Calculated properties

Formula & Symmetry & Case & Method & Remark & Result \\
\hline
hydroxyl-covered (0001) face of alpha-Al$_{2}$O$_{3}$ with 15.3 bridged OH groups/nm² & - & band of the O-H stretch of OH bonded to two Al (the higher in wavenumber of 2 such; 3 modes per cell) at the reacting site before the step O-H* + Si(nPr)Cl3 → O-Si(nPr)Cl2* + HCl, computational cell 1.4 nm² in area & GGA-PBEsol & such values missed their lab check in r2SCAN+rVV10 & harmonic band position averaged over modes with intensities as weights 3757 cm^-1 \\
3C-SiC & - & complex formed by B replacing Si and B replacing Si, 3C polytype, charge -1, Cs symmetry, local vibrational mode: the highest of 4, mostly of atoms other than the defect's B and B, in a phonon gap & HSE06 at r2SCAN's lattice & its lab check passed, but had no case like this & ω$_{harm}$ 721 cm^-1 \\
cubic Y$_{2}$O$_{3}$ & Ia-3 & complex formed by Hf replacing Y and interstitial O, charge -2, C1 symmetry, local vibrational mode: the 3rd highest of 3, mostly of atoms other than the defect's O & RPBE at r2SCAN's lattice & its lab check passed, but had no case like this; may lie within the host's longitudinal optical band & ω$_{harm}$ 620 cm^-1 \\
a-InGaZnO$_{4}$ with 6.9 surface OH sites per nm² & - & band of the symmetric C-H stretch of CH3 bonded to Al (one mode per cell) at the reacting site after the step O-H* + O-AlMe2* → (O)2AlMe* + CH4 (earlier: AlMe3 monomer binds at O-H and loses Me as CH4), computational cell 1.2 nm² in area & GGA-PBEsol & such values missed their lab check in r2SCAN+rVV10; one small patch, and a learned potential made the glass; another conformer than in r2SCAN+rVV10; the product may have lower forms & harmonic vibrational wavenumber ν̃ 2943 cm^-1 \\
Ru(0001) with no preadsorbed species & - & band of the umbrella of CH3 bonded to Ru and Si (2 modes per cell) at the reacting site before the step SiMe3* → SiMe2* + Me* (earlier: SiMe3(NMe2) dissociates at its bond to NMe2), computational cell 1.0 nm² in area & r2SCAN+rVV10 & such values missed their lab check in r2SCAN+rVV10 & harmonic band position averaged over modes with intensities as weights 1301 cm^-1; ω$_{harm}$ (D in place of H) 987 cm^-1 \\
Mo(110) with no preadsorbed species & - & band of the antisymmetric deformation of CH3 bonded to Mo and Si (mixed with the umbrella of CH3 bonded to N; the higher in wavenumber of 2 such; 2 modes per cell) at the reacting site after the step SiMe3(NMe2) → SiMe3* + NMe2*, computational cell 1.1 nm² in area & rev-vdW-DF2 & such values missed their lab check in r2SCAN+rVV10; the product may have lower forms & harmonic band position averaged over modes with intensities as weights 1414 cm^-1 \\
hydroxylated (101) face of α-cristobalite SiO$_{2}$ with 4.9 OH nm⁻² present as single silanols & - & band of the antisymmetric C-H stretch of CH3 bonded to N (the higher in wavenumber of 2 such; 6 modes per cell) at the reacting site after the step B-O-H* + Hf(NMe2)4 → B-O-Hf(NMe2)3* + HNMe2 (earlier: BCl3 binds at O-H and loses Cl as HCl, then H2O replaces the grafted group's Cl with OH, releasing HCl (twice)), computational cell 1.6 nm² in area & r2SCAN+rVV10 & such values missed their lab check in r2SCAN+rVV10; the product may have lower forms & harmonic band position averaged over modes with intensities as weights 3053 cm^-1; ν$_{anh}$ (Morse estimate) 2923 cm^-1; ω$_{harm}$ (D in place of H) 2258 cm^-1 \\
bixbyite In$_{2}$O$_{3}$ & - & interstitial O, charge -2, C3 symmetry, local vibrational mode: the highest of 3, 2-fold degenerate & RPBE at r2SCAN's lattice & its lab check passed, but had no case like this & harmonic vibrational frequency (80-site supercell, single k-point) 697 cm^-1 \\
otherwise H-covered Si(001)-2×1 & - & band of the symmetric Ge-H stretch of GeH3 bonded to Si (one mode per cell) at the reacting site after the step Ge2H6(g) → GeH3* + GeH3* (at the two atoms of one dimer (bare Si and bare Ge)), 2.4 nm² cell & GGA-PBEsol & the product may have lower forms & harmonic vibrational wavenumber ν̃ 2056 cm^-1 \\
β-Si$_{3}$N$_{4}$(10-10) surface terminated with 4.5 NH$_{2}$ and 4.5 NH per nm² & - & band of the symmetric N-H stretch of NH2 bonded to Si (one mode per cell) at the reacting site after the step N-H* + Hf(NMe2)4 → N-Hf(NMe2)3* + HNMe2, computational cell 1.3 nm² in area & rev-vdW-DF2 & such values missed their lab check in r2SCAN+rVV10; the product may have lower forms & harmonic vibrational wavenumber ν̃ 3411 cm^-1 \\
wurtzite GaN & P63mc & P on N's site next to P on N's site, charge +2, Cs symmetry, local vibrational mode: the 3rd highest of 4, in a phonon gap & PBEsol at r2SCAN's lattice & its lab check passed, but had no case like this & ω$_{harm}$ 432 cm^-1 \\
a-HfO$_{2}$ with 6.7 surface OH sites per nm² & - & band of the torsion of OH bonded to Hf (mixed with the antisymmetric Hf-O stretch of OH bonded to two Hf; the lower in wavenumber of 2 such; one mode per cell), computational cell 1.2 nm² in area & GGA-PBEsol & such values missed their lab check in r2SCAN+rVV10; one small patch, and a learned potential made the glass; less sure, as it couples to atoms that were held & harmonic vibrational wavenumber ν̃ 372 cm^-1 \\